Computed values

formula	space group	case	method	remark	result
L12 scandium trialuminide	-	Ti dopant on a Sc site	DFT (r2SCAN)	not checked against measurements	isotropic principal value of the elastic dipole (positive if it expands the crystal) -4.1 eV
magnesia	Fm3̄m, No. 225	Cl dopant on an O site, ground-state configuration in each charge state	DFT (r2SCAN)	not checked against measurements	isotropic principal value of the elastic dipole (positive if it expands the crystal) (charge +1, Fermi level at the valence band top) 14.7 eV
cubic calcium fluoride	-	missing F atom, ground-state configuration in each charge state	hybrid DFT (HSE06)	not checked against measurements	isotropic principal value of the elastic dipole (positive if it expands the crystal) (charge -1, Fermi level at the valence band top) 5.0 eV
zincblende gallium(III) arsenide	-	Sn dopant on a Ga site, ground-state configuration in each charge state	hybrid DFT (HSE06)	-	isotropic principal value of the elastic dipole (positive if it expands the crystal) (charge +1, Fermi level at the valence band top) 5.4 eV
Al	Fm-3m	Mo on Al's site	DFT (r2SCAN)	the same calculation in PBEsol missed its lab check	isotropic principal value of the elastic dipole (positive if it expands the crystal) -1.6 eV
diamond cubic silicon	-	interstitial W atom, most stable configuration on the diffusion path	DFT (r2SCAN)	this method missed its lab check	isotropic principal value of the elastic dipole (positive if it expands the crystal) (charge 0) 1.4 eV
body-centered cubic molybdenum	-	Pd on a lattice site	RPBE	the same calculation in PBEsol missed its lab check	isotropic principal value of the elastic dipole (positive if it expands the crystal) -0.3 eV
fcc platinum	-	Mg on a lattice site	DFT-PBEsol	this method missed its lab check	isotropic principal value of the elastic dipole (positive if it expands the crystal) -0.6 eV
B2 NiAl	Pm-3m	Mg on Ni's site	RPBE	not checked against measurements	isotropic principal value of the elastic dipole (positive if it expands the crystal) 9.2 eV
fcc Ir	Fm-3m	W on Ir's site	DFT (r2SCAN)	the same calculation in PBEsol missed its lab check	isotropic principal value of the elastic dipole (positive if it expands the crystal) 3.2 eV
beta-silicon carbide	-	O dopant on a C site, ground-state configuration in each charge state	DFT (r2SCAN)	not checked against measurements	isotropic principal value of the elastic dipole (positive if it expands the crystal) (charge +2, Fermi level at the valence band top) -1.8 eV
face-centered cubic gold	-	Pd on a lattice site	DFT-PBEsol	this method missed its lab check	isotropic principal value of the elastic dipole (positive if it expands the crystal) -3.0 eV
cubic diamond (carbon)	-	B on a lattice site, ground-state configuration in each charge state	DD-r2SCAN	-	isotropic principal value of the elastic dipole (positive if it expands the crystal) (charge -1, Fermi level at the valence band top) 5.3 eV
B2 RuAl	Pm-3m	Si on Ru's site	RPBE	not checked against measurements	isotropic principal value of the elastic dipole (positive if it expands the crystal) 1.6 eV
tantalum metal	Im3̄m, No. 229	Rh on a lattice site	DFT-PBEsol	this method missed its lab check	isotropic principal value of the elastic dipole (positive if it expands the crystal) -6.5 eV
delta-titanium mononitride	-	interstitial F atom, most stable configuration on the diffusion path	RPBE	not checked against measurements	isotropic principal value of the elastic dipole (positive if it expands the crystal) 22.7 eV
Co	Fm-3m	Pd on Co's site	RPBE	this method missed its lab check	isotropic principal value of the elastic dipole (positive if it expands the crystal) 6.1 eV
body-centered cubic niobium metal	-	Zn on a lattice site	DFT-PBEsol	this method missed its lab check	isotropic principal value of the elastic dipole (positive if it expands the crystal) -4.1 eV
rock-salt TaC	Fm-3m	In on Ta's site	DFT-PBEsol	not checked against measurements	isotropic principal value of the elastic dipole (positive if it expands the crystal) 8.7 eV
zinc-blende GaP	F-43m	interstitial Li, in the lowest form on its migration path	DFT (r2SCAN)	not checked against measurements	isotropic principal value of the elastic dipole (positive if it expands the crystal) (charge +1, Fermi level at the valence band top) 4.8 eV
Ag	Fm-3m	Hf on Ag's site	RPBE	the same calculation in PBEsol missed its lab check	isotropic principal value of the elastic dipole (positive if it expands the crystal) 0.9 eV
face-centered cubic metallic rhodium	-	W on a lattice site	DFT-PBEsol	this method missed its lab check	isotropic principal value of the elastic dipole (positive if it expands the crystal) 3.6 eV
zincblende GeSi	-	interstitial Mg atom, alloy with ordered site occupancies, in the most stable geometry found along its diffusion pathway	DFT-PBEsol	not checked against measurements	isotropic principal value of the elastic dipole (positive if it expands the crystal) (charge +2, Fermi level at the valence band top) 8.5 eV
boron nitride	F4̄3m, No. 216	Zn dopant on a B site, ground-state configuration in each charge state	DFT (r2SCAN)	not checked against measurements	isotropic principal value of the elastic dipole (positive if it expands the crystal) (charge -1, Fermi level at the valence band top) 24.3 eV